{"compound": "indium zinc oxide (amorphous, 1 In per 2 Zn)", "system": "O atom (bonded to 2 In and 2 Zn; 2.90 Å from the defect) at an O vacancy with two H 4.1 and 4.2 Å away (charge 0; as two H on metals; the missing O was bonded to 4 In; the metals nearest to the vacant site are In at 2.3 Å, In at 2.6 Å, In at 2.6 Å, In at 2.8 Å and Zn at 3.0 Å)", "method": "r2SCAN", "remark": "not checked against measurements; a learned potential made the glass; with the core hole its sign may differ", "initial-state oxygen 1s core-electron binding energy minus its mean value in the film without defects [eV]": 0.21, "O 1s binding energy shift without final-state effects, relative to the same atom in the absence of the defect [eV]": -0.04}
{"compound": "In-Ga-Zn oxide (amorphous, 3:2:1 metal atomic ratio)", "system": "O atom (bonded to 2 In and 1 Zn; 3.87 Å from the defect) at interstitial H (charge -1; as H on metal; nearest metals Zn at 1.8 Å, In at 1.9 Å, Ga at 2.6 Å, Ga at 3.0 Å and In at 3.0 Å)", "method": "r2SCAN", "remark": "not checked against measurements; a learned potential made the glass; usually not the lowest form at this charge; without the cell's charged background, about 0.2 eV higher per unit of positive charge; with the core hole its sign may differ", "initial-state oxygen 1s core-electron binding energy minus its mean value in the film without defects [eV]": -0.33, "O 1s binding energy shift without final-state effects, relative to the same atom in the absence of the defect [eV]": -0.14}
{"compound": "indium gallium oxide (amorphous, 1 In per 2 Ga)", "system": "O atom (bonded to 1 In and 2 Ga; 2.78 Å from the defect) at an O vacancy (charge 0; the missing O was bonded to 3 In and 1 Ga; nearest metals In at 1.7 Å, Ga at 2.1 Å, In at 2.3 Å, In at 2.4 Å and Ga at 3.0 Å)", "method": "r2SCAN", "remark": "not checked against measurements; a learned potential made the glass; with the core hole its sign may differ", "initial-state oxygen 1s core-electron binding energy minus its mean value in the film without defects [eV]": 0.38, "O 1s binding energy shift without final-state effects, relative to the same atom in the absence of the defect [eV]": 0.16}
{"compound": "indium gallium oxide (amorphous, 3 In per 1 Ga)", "system": "O atom (bonded to 4 In; 3.90 Å from the defect) at an O vacancy (charge 0; the missing O was bonded to 4 In; nearest metals In at 1.5 Å, In at 2.2 Å, In at 2.2 Å, In at 2.5 Å and In at 3.7 Å)", "method": "r2SCAN", "remark": "not checked against measurements; a learned potential made the glass; with the core hole its sign may differ", "initial-state oxygen 1s core-electron binding energy minus its mean value in the film without defects [eV]": 0.01, "O 1s binding energy shift without final-state effects, relative to the same atom in the absence of the defect [eV]": 0.00}
{"compound": "a-InGaZnO₄ at a low density of 5.53 g/cm³", "system": "O atom (bonded to 1 In, 2 Ga and 1 Zn; 2.48 Å from the defect) at interstitial H (charge +1; as a hydroxyl; nearest metals Zn at 2.4 Å, Ga at 2.7 Å, Zn at 2.8 Å, Ga at 2.8 Å and Zn at 2.9 Å)", "method": "r2SCAN", "remark": "not checked against measurements; a learned potential made the glass; without the cell's charged background, about 0.2 eV higher per unit of positive charge; with the core hole its sign may differ", "initial-state oxygen 1s core-electron binding energy minus its mean value in the film without defects [eV]": 0.56, "O 1s binding energy shift without final-state effects, relative to the same atom in the absence of the defect [eV]": 0.41}
{"compound": "amorphous In-Ga-Zn oxide (In:Ga:Zn = 2:3:1)", "system": "O atom (bonded to 2 In and 1 Ga; 2.92 Å from the defect) at an O vacancy holding one H (charge -1; as H on metal; the missing O was bonded to 1 In, 2 Ga and 1 Zn; nearest metals In at 1.6 Å, Ga at 2.0 Å, Ga at 2.1 Å, Zn at 2.7 Å and Ga at 3.5 Å)", "method": "r2SCAN", "remark": "not checked against measurements; a learned potential made the glass; it may ionize in a larger cell; metals trap two of the electrons, and in HSE06 such forms are almost never as stable as charge +1; without the cell's charged background, about 0.2 eV higher per unit of positive charge; with the core hole its sign may differ", "initial-state oxygen 1s core-electron binding energy minus its mean value in the film without defects [eV]": -0.59, "O 1s binding energy shift without final-state effects, relative to the same atom in the absence of the defect [eV]": -0.13}
{"compound": "indium gallium oxide (amorphous, 1 In per 1 Ga)", "system": "O atom (bonded to 2 In and 1 Ga; 2.51 Å from the defect) at an O vacancy (charge 0; the missing O was bonded to 1 In and 2 Ga; nearest metals Ga at 1.5 Å, Ga at 1.7 Å, In at 2.3 Å, In at 3.5 Å and In at 3.6 Å)", "method": "r2SCAN", "remark": "not checked against measurements; a learned potential made the glass; with the core hole its sign may differ", "initial-state oxygen 1s core-electron binding energy minus its mean value in the film without defects [eV]": -0.37, "O 1s binding energy shift without final-state effects, relative to the same atom in the absence of the defect [eV]": 0.16}
{"compound": "gallium zinc oxide (amorphous, 5 Ga per 1 Zn)", "system": "O atom (neighbours Ga at 1.84 Å (which has 4 O), Ga at 1.87 Å (4 O), Ga at 1.88 Å (5 O); 1.93 Å from the defect) at an O vacancy (charge +2; the missing O was bonded to 3 Ga; nearest metals Ga at 2.0 Å, Ga at 2.1 Å, Ga at 2.7 Å, Ga at 2.9 Å and Ga at 3.3 Å)", "method": "r2SCAN", "remark": "not checked against measurements; a learned potential made the glass; includes a lasting rearrangement of the glass; without the cell's charged background, about 0.2 eV higher per unit of positive charge; with the core hole its sign may differ", "initial-state oxygen 1s core-electron binding energy minus its mean value in the film without defects [eV]": 0.44, "O 1s binding energy shift without final-state effects, relative to the same atom in the absence of the defect [eV]": 0.60}
{"compound": "indium zinc oxide (amorphous, 2 In per 1 Zn)", "system": "O atom (bonded to 2 In and 2 Zn; 2.71 Å from the defect) at an O vacancy holding two H (charge 0; as two H on metals; the missing O was bonded to 4 In; nearest metals In at 1.9 Å, In at 2.1 Å, In at 2.4 Å, In at 2.6 Å and In at 3.4 Å)", "method": "r2SCAN", "remark": "not checked against measurements; a learned potential made the glass; with the core hole its sign may differ", "initial-state oxygen 1s core-electron binding energy minus its mean value in the film without defects [eV]": -0.56, "O 1s binding energy shift without final-state effects, relative to the same atom in the absence of the defect [eV]": 0.26}
{"compound": "indium zinc oxide (amorphous, 5 In per 1 Zn)", "system": "O atom (bonded to 3 In and 1 Zn; 3.03 Å from the defect) at an O vacancy holding one H (charge +1; as H on metal; the missing O was bonded to 2 In and 2 Zn; nearest metals Zn at 1.9 Å, In at 2.2 Å, In at 2.3 Å, Zn at 2.7 Å and In at 3.8 Å)", "method": "r2SCAN", "remark": "not checked against measurements; a learned potential made the glass; without the cell's charged background, about 0.2 eV higher per unit of positive charge; with the core hole its sign may differ", "initial-state oxygen 1s core-electron binding energy minus its mean value in the film without defects [eV]": 0.11, "O 1s binding energy shift without final-state effects, relative to the same atom in the absence of the defect [eV]": -0.04}
{"compound": "amorphous Ga-Zn oxide (Ga:Zn = 1:1)", "system": "O atom (neighbours Zn at 1.91 Å (which has 4 O), Zn at 1.95 Å (3 O), Zn at 2.04 Å (4 O), Zn at 2.07 Å (4 O); 2.75 Å from the defect) at an O vacancy with one H 2.2 Å away (charge -1; as H on metal; the missing O was bonded to 2 Ga and 2 Zn; the metals nearest to the vacant site are Ga at 1.4 Å, Ga at 1.6 Å, Zn at 2.1 Å, Zn at 2.6 Å and Zn at 2.7 Å)", "method": "r2SCAN", "remark": "not checked against measurements; a learned potential made the glass; metals trap two of the electrons; without the cell's charged background, about 0.2 eV higher per unit of positive charge; with the core hole its sign may differ", "initial-state oxygen 1s core-electron binding energy minus its mean value in the film without defects [eV]": -0.51, "O 1s binding energy shift without final-state effects, relative to the same atom in the absence of the defect [eV]": 0.56}
{"compound": "gallium zinc oxide (amorphous, 2 Ga per 1 Zn)", "system": "O atom (bonded to 2 Ga and 1 Zn; 3.96 Å from the defect) at interstitial H (charge +1; as a hydroxyl; nearest metals Ga at 2.5 Å, Ga at 2.6 Å, Ga at 2.7 Å, Zn at 2.9 Å and Ga at 2.9 Å)", "method": "r2SCAN", "remark": "not checked against measurements; a learned potential made the glass; includes a lasting rearrangement of the glass; without the cell's charged background, about 0.2 eV higher per unit of positive charge; with the core hole its sign may differ", "initial-state oxygen 1s core-electron binding energy minus its mean value in the film without defects [eV]": 0.12, "O 1s binding energy shift without final-state effects, relative to the same atom in the absence of the defect [eV]": 0.30}
{"compound": "indium gallium oxide (amorphous, 2 In per 1 Ga)", "system": "O atom (bonded to 3 In and 1 Ga; 3.58 Å from the defect) at interstitial H (charge -1; as a hydroxyl; nearest metals Ga at 2.5 Å, In at 2.6 Å, In at 2.7 Å, Ga at 2.8 Å and In at 3.5 Å)", "method": "r2SCAN", "remark": "not checked against measurements; a learned potential made the glass; it may ionize in a larger cell; metals trap two of the electrons, and in HSE06 such forms are almost never as stable as charge +1; without the cell's charged background, about 0.2 eV higher per unit of positive charge; with the core hole its sign may differ", "initial-state oxygen 1s core-electron binding energy minus its mean value in the film without defects [eV]": -0.14, "O 1s binding energy shift without final-state effects, relative to the same atom in the absence of the defect [eV]": -0.71}
{"compound": "In-Ga-Zn oxide (amorphous, 4:2:3 metal atomic ratio)", "system": "O atom (bonded to 2 In and 2 Zn; 3.19 Å from the defect) at an O vacancy (charge 0; the missing O was bonded to 1 In, 1 Ga and 1 Zn; nearest metals Ga at 1.7 Å, Zn at 1.9 Å, In at 2.4 Å, Zn at 3.0 Å and Zn at 3.5 Å)", "method": "r2SCAN", "remark": "not checked against measurements; a learned potential made the glass; with the core hole its sign may differ", "initial-state oxygen 1s core-electron binding energy minus its mean value in the film without defects [eV]": 0.42, "O 1s binding energy shift without final-state effects, relative to the same atom in the absence of the defect [eV]": 0.09}
{"compound": "amorphous In-Ga-Zn oxide (In:Ga:Zn = 1:3:6)", "system": "O atom (bonded to 2 Ga and 1 Zn; 3.69 Å from the defect) at an O vacancy holding two H (charge +2; as one H on metal and a hydroxyl; the missing O was bonded to 4 Zn; nearest metals Zn at 1.8 Å, Zn at 2.1 Å, Zn at 2.7 Å, Zn at 2.9 Å and Ga at 3.5 Å)", "method": "r2SCAN", "remark": "not checked against measurements; a learned potential made the glass; without the cell's charged background, about 0.2 eV higher per unit of positive charge; with the core hole its sign may differ", "initial-state oxygen 1s core-electron binding energy minus its mean value in the film without defects [eV]": 0.08, "O 1s binding energy shift without final-state effects, relative to the same atom in the absence of the defect [eV]": -0.03}
{"compound": "In-Ga-Zn oxide (amorphous, 5:1:6 metal atomic ratio)", "system": "O atom (bonded to 2 In and 1 Zn; 2.62 Å from the defect) at interstitial H (charge -1; as H on metal; nearest metals Zn at 1.7 Å, In at 1.9 Å, Zn at 2.2 Å, Zn at 3.3 Å and In at 3.5 Å)", "method": "r2SCAN", "remark": "not checked against measurements; a learned potential made the glass; usually not the lowest form at this charge; without the cell's charged background, about 0.2 eV higher per unit of positive charge; with the core hole its sign may differ", "initial-state oxygen 1s core-electron binding energy minus its mean value in the film without defects [eV]": -0.41, "O 1s binding energy shift without final-state effects, relative to the same atom in the absence of the defect [eV]": -0.36}
{"compound": "In-Ga-Zn oxide (amorphous, 10:1:1 metal atomic ratio)", "system": "O atom (bonded to 4 In; 3.27 Å from the defect) at an O vacancy (charge +2; the missing O was bonded to 4 In; nearest metals In at 2.1 Å, In at 2.2 Å, In at 2.5 Å, In at 2.7 Å and In at 3.0 Å)", "method": "r2SCAN", "remark": "not checked against measurements; a learned potential made the glass; includes a lasting rearrangement of the glass; without the cell's charged background, about 0.2 eV higher per unit of positive charge; with the core hole its sign may differ", "initial-state oxygen 1s core-electron binding energy minus its mean value in the film without defects [eV]": 0.20, "O 1s binding energy shift without final-state effects, relative to the same atom in the absence of the defect [eV]": 0.16}
{"compound": "amorphous In-Ga-Zn oxide (In:Ga:Zn = 2:1:3)", "system": "O atom (neighbours Ga at 1.85 Å (which has 3 O), Zn at 2.01 Å (4 O), In at 2.33 Å (5 O), In at 2.46 Å (6 O); 2.61 Å from the defect) at an O vacancy holding one H (charge -1; as H on metal; the missing O was bonded to 1 Ga and 3 Zn; nearest metals Ga at 1.8 Å, Zn at 1.9 Å, Zn at 2.5 Å, Zn at 2.9 Å and Zn at 3.3 Å)", "method": "r2SCAN", "remark": "not checked against measurements; a learned potential made the glass; it may ionize in a larger cell; metals trap two of the electrons, and in HSE06 such forms are almost never as stable as charge +1; without the cell's charged background, about 0.2 eV higher per unit of positive charge; with the core hole its sign may differ", "initial-state oxygen 1s core-electron binding energy minus its mean value in the film without defects [eV]": 0.28, "O 1s binding energy shift without final-state effects, relative to the same atom in the absence of the defect [eV]": 0.32}
{"compound": "In-Ga-Zn oxide (amorphous, 1:4:1 metal atomic ratio)", "system": "O atom (bonded to 1 In and 2 Ga; 2.88 Å from the defect) at an O vacancy (charge 0; the missing O was bonded to 3 Ga; nearest metals Ga at 2.2 Å, Ga at 2.3 Å, Ga at 2.3 Å, Zn at 2.8 Å and Ga at 3.1 Å)", "method": "r2SCAN", "remark": "not checked against measurements; a learned potential made the glass; includes a lasting rearrangement of the glass; with the core hole its sign may differ", "initial-state oxygen 1s core-electron binding energy minus its mean value in the film without defects [eV]": 0.10, "O 1s binding energy shift without final-state effects, relative to the same atom in the absence of the defect [eV]": -0.25}
{"compound": "amorphous In-Ga-Zn oxide (In:Ga:Zn = 3:1:1)", "system": "O atom (bonded to 3 In and 1 Zn; to 2 In and 2 Zn without the defect; 2.54 Å from the defect) at an O vacancy (charge +2; the missing O was bonded to 4 In; nearest metals In at 2.2 Å, In at 2.4 Å, In at 2.5 Å, In at 2.8 Å and Zn at 3.3 Å)", "method": "r2SCAN", "remark": "not checked against measurements; a learned potential made the glass; includes a lasting rearrangement of the glass; without the cell's charged background, about 0.2 eV higher per unit of positive charge; with the core hole its sign may differ", "initial-state oxygen 1s core-electron binding energy minus its mean value in the film without defects [eV]": -0.27, "O 1s binding energy shift without final-state effects, relative to the same atom in the absence of the defect [eV]": 0.02}
{"compound": "amorphous In-Ga-Zn oxide (In:Ga:Zn = 1:2:1)", "system": "O atom (bonded to 2 Ga and 1 Zn; 3.17 Å from the defect) at an O vacancy with one H 3.5 Å away (charge -1; as H on metal; the missing O was bonded to 1 In and 2 Ga; the metals nearest to the vacant site are In at 1.5 Å, Ga at 1.7 Å, In at 2.6 Å, Ga at 2.9 Å and Ga at 3.2 Å)", "method": "r2SCAN", "remark": "not checked against measurements; a learned potential made the glass; metals trap two of the electrons, and in HSE06 such forms are almost never as stable as charge +1; without the cell's charged background, about 0.2 eV higher per unit of positive charge; with the core hole its sign may differ", "initial-state oxygen 1s core-electron binding energy minus its mean value in the film without defects [eV]": -0.56, "O 1s binding energy shift without final-state effects, relative to the same atom in the absence of the defect [eV]": -0.39}
{"compound": "indium gallium oxide (amorphous, 1 In per 5 Ga)", "system": "O atom (bonded to 1 In and 2 Ga; 3.45 Å from the defect) at an O vacancy (charge +2; the missing O was bonded to 3 Ga; nearest metals Ga at 2.1 Å, Ga at 2.5 Å, Ga at 2.8 Å, Ga at 3.1 Å and Ga at 3.2 Å)", "method": "r2SCAN", "remark": "not checked against measurements; a learned potential made the glass; without the cell's charged background, about 0.2 eV higher per unit of positive charge; with the core hole its sign may differ", "initial-state oxygen 1s core-electron binding energy minus its mean value in the film without defects [eV]": 0.15, "O 1s binding energy shift without final-state effects, relative to the same atom in the absence of the defect [eV]": 0.03}
{"compound": "indium zinc oxide (amorphous, 1 In per 3 Zn)", "system": "O atom (bonded to 1 In and 3 Zn; 3.86 Å from the defect) at an O vacancy holding one H (charge +1; as H on metal; the missing O was bonded to 3 In and 1 Zn; nearest metals In at 2.0 Å, In at 2.3 Å, Zn at 2.6 Å, In at 2.7 Å and In at 3.6 Å)", "method": "r2SCAN", "remark": "not checked against measurements; a learned potential made the glass; without the cell's charged background, about 0.2 eV higher per unit of positive charge; with the core hole its sign may differ", "initial-state oxygen 1s core-electron binding energy minus its mean value in the film without defects [eV]": -0.06, "O 1s binding energy shift without final-state effects, relative to the same atom in the absence of the defect [eV]": 0.05}
{"compound": "gallium zinc oxide (amorphous, 1 Ga per 2 Zn)", "system": "O atom (bonded to 1 Ga and 3 Zn; 3.22 Å from the defect) at an O vacancy (charge +2; the missing O was bonded to 1 Ga and 2 Zn; nearest metals Zn at 2.3 Å, Zn at 2.6 Å, Ga at 2.9 Å, Zn at 3.1 Å and Zn at 3.1 Å)", "method": "r2SCAN", "remark": "not checked against measurements; a learned potential made the glass; without the cell's charged background, about 0.2 eV higher per unit of positive charge; with the core hole its sign may differ", "initial-state oxygen 1s core-electron binding energy minus its mean value in the film without defects [eV]": -0.13, "O 1s binding energy shift without final-state effects, relative to the same atom in the absence of the defect [eV]": 0.09}